Relaxed structures from a DFT study of these cases, among others:
- a bilayer of ZrSSe (S-Zr-Se from the bottom) on HfSe2 in AbC AbC stacking; sites lettered from the bottom, anions in capitals, strained to a common lattice
- a bilayer of ZrSSe (S-Zr-Se from the bottom) on HfSe2 in AbC BcA stacking; sites lettered from the bottom, anions in capitals, strained to a common lattice
- a bilayer of ZrSSe (S-Zr-Se from the bottom) on HfSe2 midway between AbC AbC and AbC BcA stacking; sites lettered from the bottom, anions in capitals, strained to a common lattice
- a bilayer of ZrSSe (S-Zr-Se from the bottom) on HfSe2 in AbC CaB stacking; sites lettered from the bottom, anions in capitals, strained to a common lattice
- a bilayer of ZrSSe (S-Zr-Se from the bottom) on HfSe2 sliding from AbC AbC to AbC BcA stacking; sites lettered from the bottom, anions in capitals, strained to a common lattice
- a bilayer of ZrSSe (S-Zr-Se from the bottom) on HfSe2 with its upper layer shifted 1/6 of the cell's long diagonal from AbC CaB stacking; sites lettered from the bottom, anions in capitals, strained to a common lattice
- a bilayer of ZrSSe (S-Zr-Se from the bottom) on HfSe2 with its upper layer shifted 5/12 of the cell's long diagonal from AbC CaB stacking; sites lettered from the bottom, anions in capitals, strained to a common lattice
- a bilayer of ZrSSe (S-Zr-Se from the bottom) on HfSe2 with its upper layer shifted 7/12 of the cell's long diagonal from AbC CaB stacking; sites lettered from the bottom, anions in capitals, strained to a common lattice

They can include metastable forms, forms that only their symmetry keeps from distorting, and reference structures, such as a clean host or a free molecule. Many lattices were held, and may come from another functional.

A free-standing sheet (1 Hf, 1 S, 3 Se and 1 Zr atoms), relaxed in r2SCAN+rVV10:
6
Lattice="3.2396 -1.8704 0 3.2396 1.8704 0 0 0 24" pbc="T T F"
Se 0 0 7.114
Hf 2.16 0 8.676
Se 4.319 0 10.238
S 4.319 0 13.885
Zr 0 0 15.269
Se 2.16 0 16.885

A free-standing sheet (1 Hf, 1 S, 3 Se and 1 Zr atoms), relaxed in r2SCAN+rVV10 with the layers' lateral shift held:
6
Lattice="3.2396 -1.8704 0 3.2396 1.8704 0 0 0 24" pbc="T T F"
Se 0.001 0 7.235
Hf 2.162 0 8.797
Se 4.315 0 10.358
S 5.403 0 13.764
Zr 1.077 0 15.148
Se 3.238 0 16.765

A free-standing sheet (1 Hf, 1 S, 3 Se and 1 Zr atoms), relaxed in r2SCAN+rVV10:
6
Lattice="3.2396 -1.8704 0 3.2396 1.8704 0 0 0 24" pbc="T T F"
Se 0 0 7.408
Hf 2.16 0 8.97
Se 4.319 0 10.532
S 0 0 13.59
Zr 2.16 0 14.976
Se 4.319 0 16.592

A free-standing sheet (1 Hf, 1 S, 3 Se and 1 Zr atoms), relaxed in r2SCAN+rVV10 with the layers' lateral shift held:
6
Lattice="3.2396 -1.8704 0 3.2396 1.8704 0 0 0 24" pbc="T T F"
Se 6.478 0 7.371
Hf 2.159 0 8.933
Se 4.322 0 10.495
S 0.538 0 13.627
Zr 2.7 0 15.013
Se 4.861 0 16.629

A free-standing sheet (1 Hf, 1 S, 3 Se and 1 Zr atoms), relaxed in r2SCAN+rVV10 with the layers' lateral shift held:
6
Lattice="3.2396 -1.8704 0 3.2396 1.8704 0 0 0 24" pbc="T T F"
Se -0.001 0 7.33
Hf 2.159 0 8.893
Se 4.321 0 10.454
S 1.079 0 13.668
Zr 3.239 0 15.053
Se 5.4 0 16.669

A free-standing sheet (1 Hf, 1 S, 3 Se and 1 Zr atoms), relaxed in r2SCAN+rVV10 with the layers' lateral shift held:
6
Lattice="3.2396 -1.8704 0 3.2396 1.8704 0 0 0 24" pbc="T T F"
Se 0 0 7.327
Hf 2.16 0 8.889
Se 4.319 0 10.451
S 1.621 0 13.672
Zr 3.778 0 15.056
Se 5.939 0 16.672

A free-standing sheet (1 Hf, 1 S, 3 Se and 1 Zr atoms), relaxed in r2SCAN+rVV10:
6
Lattice="3.2396 -1.8704 0 3.2396 1.8704 0 0 0 24" pbc="T T F"
Se 0 0 7.34
Hf 2.16 0 8.901
Se 4.319 0 10.463
S 2.16 0 13.66
Zr 4.319 0 15.044
Se 0 0 16.66

A free-standing sheet (1 Hf, 1 S, 3 Se and 1 Zr atoms), relaxed in r2SCAN+rVV10 with the layers' lateral shift held:
6
Lattice="3.2396 -1.8704 0 3.2396 1.8704 0 0 0 24" pbc="T T F"
Se 6.478 0 7.22
Hf 2.158 0 8.782
Se 4.322 0 10.344
S 3.236 0 13.779
Zr 5.402 0 15.163
Se 1.08 0 16.78

A free-standing sheet (1 Hf, 1 S, 3 Se and 1 Zr atoms), relaxed in rev-vdW-DF2:
6
Lattice="3.2246 -1.8617 0 3.2246 1.8617 0 0 0 24" pbc="T T F"
Se 0 0 7.129
Hf 2.15 0 8.716
Se 4.299 0 10.302
S 4.299 0 13.836
Zr 0 0 15.23
Se 2.15 0 16.871

A free-standing sheet (1 Hf, 1 S, 3 Se and 1 Zr atoms), relaxed in rev-vdW-DF2 with the layers' lateral shift held:
6
Lattice="3.2246 -1.8617 0 3.2246 1.8617 0 0 0 24" pbc="T T F"
Se 0.002 0 7.244
Hf 2.152 0 8.832
Se 4.295 0 10.418
S 5.378 0 13.72
Zr 1.073 0 15.115
Se 3.223 0 16.756

A free-standing sheet (1 Hf, 1 S, 3 Se and 1 Zr atoms), relaxed in rev-vdW-DF2:
6
Lattice="3.2246 -1.8617 0 3.2246 1.8617 0 0 0 24" pbc="T T F"
Se 0 0 7.41
Hf 2.15 0 8.998
Se 4.299 0 10.585
S 0 0 13.551
Zr 2.15 0 14.95
Se 4.299 0 16.59

A free-standing sheet (1 Hf, 1 S, 3 Se and 1 Zr atoms), relaxed in rev-vdW-DF2 with the layers' lateral shift held:
6
Lattice="3.2246 -1.8617 0 3.2246 1.8617 0 0 0 24" pbc="T T F"
Se 6.448 0 7.374
Hf 2.149 0 8.961
Se 4.302 0 10.548
S 0.535 0 13.589
Zr 2.687 0 14.986
Se 4.839 0 16.626

A free-standing sheet (1 Hf, 1 S, 3 Se and 1 Zr atoms), relaxed in rev-vdW-DF2 with the layers' lateral shift held:
6
Lattice="3.2246 -1.8617 0 3.2246 1.8617 0 0 0 24" pbc="T T F"
Se 6.448 0 7.33
Hf 2.149 0 8.917
Se 4.301 0 10.504
S 1.074 0 13.634
Zr 3.223 0 15.03
Se 5.376 0 16.67

A free-standing sheet (1 Hf, 1 S, 3 Se and 1 Zr atoms), relaxed in rev-vdW-DF2 with the layers' lateral shift held:
6
Lattice="3.2246 -1.8617 0 3.2246 1.8617 0 0 0 24" pbc="T T F"
Se 0 0 7.32
Hf 2.15 0 8.907
Se 4.299 0 10.495
S 1.613 0 13.644
Zr 3.761 0 15.039
Se 5.912 0 16.68

A free-standing sheet (1 Hf, 1 S, 3 Se and 1 Zr atoms), relaxed in rev-vdW-DF2:
6
Lattice="3.2246 -1.8617 0 3.2246 1.8617 0 0 0 24" pbc="T T F"
Se 0 0 7.332
Hf 2.15 0 8.919
Se 4.299 0 10.506
S 2.15 0 13.632
Zr 4.299 0 15.027
Se 0 0 16.668

A free-standing sheet (1 Hf, 1 S, 3 Se and 1 Zr atoms), relaxed in rev-vdW-DF2 with the layers' lateral shift held:
6
Lattice="3.2246 -1.8617 0 3.2246 1.8617 0 0 0 24" pbc="T T F"
Se 6.448 0 7.225
Hf 2.148 0 8.812
Se 4.302 0 10.399
S 3.221 0 13.739
Zr 5.378 0 15.134
Se 1.075 0 16.775

A free-standing sheet (1 Hf, 1 S, 3 Se and 1 Zr atoms), relaxed in optB86b-vdW:
6
Lattice="3.2201 -1.8591 0 3.2201 1.8591 0 0 0 24" pbc="T T F"
Se 0 0 7.124
Hf 2.147 0 8.713
Se 4.293 0 10.301
S 4.293 0 13.837
Zr 0 0 15.234
Se 2.147 0 16.876

A free-standing sheet (1 Hf, 1 S, 3 Se and 1 Zr atoms), relaxed in optB86b-vdW with the layers' lateral shift held:
6
Lattice="3.2201 -1.8591 0 3.2201 1.8591 0 0 0 24" pbc="T T F"
Se 0.002 0 7.237
Hf 2.149 0 8.826
Se 4.289 0 10.415
S 5.371 0 13.722
Zr 1.071 0 15.121
Se 3.218 0 16.763

A free-standing sheet (1 Hf, 1 S, 3 Se and 1 Zr atoms), relaxed in optB86b-vdW:
6
Lattice="3.2201 -1.8591 0 3.2201 1.8591 0 0 0 24" pbc="T T F"
Se 0 0 7.402
Hf 2.147 0 8.991
Se 4.293 0 10.58
S 0 0 13.556
Zr 2.147 0 14.957
Se 4.293 0 16.599

A free-standing sheet (1 Hf, 1 S, 3 Se and 1 Zr atoms), relaxed in optB86b-vdW with the layers' lateral shift held:
6
Lattice="3.2201 -1.8591 0 3.2201 1.8591 0 0 0 24" pbc="T T F"
Se 6.439 0 7.367
Hf 2.146 0 8.956
Se 4.296 0 10.545
S 0.535 0 13.591
Zr 2.683 0 14.991
Se 4.832 0 16.633

A free-standing sheet (1 Hf, 1 S, 3 Se and 1 Zr atoms), relaxed in optB86b-vdW with the layers' lateral shift held:
6
Lattice="3.2201 -1.8591 0 3.2201 1.8591 0 0 0 24" pbc="T T F"
Se 6.439 0 7.322
Hf 2.146 0 8.911
Se 4.295 0 10.5
S 1.073 0 13.637
Zr 3.219 0 15.036
Se 5.369 0 16.678

A free-standing sheet (1 Hf, 1 S, 3 Se and 1 Zr atoms), relaxed in optB86b-vdW with the layers' lateral shift held:
6
Lattice="3.2201 -1.8591 0 3.2201 1.8591 0 0 0 24" pbc="T T F"
Se 0 0 7.313
Hf 2.147 0 8.902
Se 4.293 0 10.492
S 1.611 0 13.646
Zr 3.755 0 15.044
Se 5.904 0 16.687

A free-standing sheet (1 Hf, 1 S, 3 Se and 1 Zr atoms), relaxed in optB86b-vdW:
6
Lattice="3.2201 -1.8591 0 3.2201 1.8591 0 0 0 24" pbc="T T F"
Se 0 0 7.325
Hf 2.147 0 8.914
Se 4.293 0 10.503
S 2.147 0 13.635
Zr 4.293 0 15.033
Se 0 0 16.675

A free-standing sheet (1 Hf, 1 S, 3 Se and 1 Zr atoms), relaxed in optB86b-vdW with the layers' lateral shift held:
6
Lattice="3.2201 -1.8591 0 3.2201 1.8591 0 0 0 24" pbc="T T F"
Se 6.439 0 7.219
Hf 2.145 0 8.808
Se 4.296 0 10.397
S 3.217 0 13.741
Zr 5.37 0 15.139
Se 1.074 0 16.781

A free-standing sheet (1 Hf, 1 S, 3 Se and 1 Zr atoms), relaxed in LDA:
6
Lattice="3.1747 -1.8329 0 3.1747 1.8329 0 0 0 24" pbc="T T F"
Se 0 0 7.225
Hf 2.116 0 8.795
Se 4.233 0 10.365
S 4.233 0 13.765
Zr 0 0 15.151
Se 2.116 0 16.775

A free-standing sheet (1 Hf, 1 S, 3 Se and 1 Zr atoms), relaxed in LDA with the layers' lateral shift held:
6
Lattice="3.1747 -1.8329 0 3.1747 1.8329 0 0 0 24" pbc="T T F"
Se 0.001 0 7.339
Hf 2.118 0 8.91
Se 4.231 0 10.481
S 5.293 0 13.649
Zr 1.057 0 15.036
Se 3.174 0 16.661

A free-standing sheet (1 Hf, 1 S, 3 Se and 1 Zr atoms), relaxed in LDA:
6
Lattice="3.1747 -1.8329 0 3.1747 1.8329 0 0 0 24" pbc="T T F"
Se 0 0 7.511
Hf 2.116 0 9.082
Se 4.233 0 10.656
S 0 0 13.473
Zr 2.116 0 14.865
Se 4.233 0 16.489

A free-standing sheet (1 Hf, 1 S, 3 Se and 1 Zr atoms), relaxed in LDA with the layers' lateral shift held:
6
Lattice="3.1747 -1.8329 0 3.1747 1.8329 0 0 0 24" pbc="T T F"
Se 6.348 0 7.476
Hf 2.115 0 9.046
Se 4.235 0 10.619
S 0.528 0 13.51
Zr 2.644 0 14.901
Se 4.765 0 16.525

A free-standing sheet (1 Hf, 1 S, 3 Se and 1 Zr atoms), relaxed in LDA with the layers' lateral shift held:
6
Lattice="3.1747 -1.8329 0 3.1747 1.8329 0 0 0 24" pbc="T T F"
Se 0 0 7.424
Hf 2.115 0 8.994
Se 4.235 0 10.567
S 1.058 0 13.564
Zr 3.173 0 14.952
Se 5.294 0 16.576

A free-standing sheet (1 Hf, 1 S, 3 Se and 1 Zr atoms), relaxed in LDA with the layers' lateral shift held:
6
Lattice="3.1747 -1.8329 0 3.1747 1.8329 0 0 0 24" pbc="T T F"
Se 0 0 7.407
Hf 2.116 0 8.977
Se 4.233 0 10.55
S 1.588 0 13.581
Zr 3.702 0 14.968
Se 5.821 0 16.593

A free-standing sheet (1 Hf, 1 S, 3 Se and 1 Zr atoms), relaxed in LDA:
6
Lattice="3.1747 -1.8329 0 3.1747 1.8329 0 0 0 24" pbc="T T F"
Se 0 0 7.415
Hf 2.116 0 8.985
Se 4.233 0 10.558
S 2.116 0 13.573
Zr 4.233 0 14.96
Se 0 0 16.585

A free-standing sheet (1 Hf, 1 S, 3 Se and 1 Zr atoms), relaxed in LDA with the layers' lateral shift held:
6
Lattice="3.1747 -1.8329 0 3.1747 1.8329 0 0 0 24" pbc="T T F"
Se 6.349 0 7.314
Hf 2.116 0 8.885
Se 4.234 0 10.456
S 3.173 0 13.674
Zr 5.294 0 15.061
Se 1.057 0 16.686

A free-standing sheet (1 Hf, 1 S, 3 Se and 1 Zr atoms), relaxed in r2SCAN+rVV10 with the layers' lateral shift held:
6
Lattice="3.2396 -1.8704 0 3.2396 1.8704 0 0 0 24" pbc="T T F"
Se 3.239 1.868 7.286
Hf 2.159 -0.001 8.848
Se 4.32 0.004 10.41
S 1.08 0.464 13.713
Zr 3.239 0.469 15.097
Se 5.4 0.47 16.714
